DFT results

r2SCAN run on orthorhombic MoN [Pnma], interstitial fluorine diffusion (remark: not checked against measurements; the small cell strains the saddle, raising its energy) finished: classical (100) in-plane migration barrier (no ZPE) = 2.13 eV, energy barrier to diffusion parallel to the (100) plane including zero-point vibrational energy = 2.11 eV